## monoclinic FeSCl in No. 12
MVS results
density of states within about 0.2 eV of the Fermi level: 0.814 states/eV per atom
spin polarisation near the Fermi level: 6.16 %
largest spin moment on one atom: 3.239 μB

## hexagonal intermetallic YbPt₅ in No. 191, +1.6% uniaxial strain along [0001]
PBEsol results
remark: doubtful: two programs disagree under PBEsol
density of states within about 0.2 eV of the Fermi level: 0.598 states/eV per atom
energy relative to the unstrained cell: 4.539 meV/atom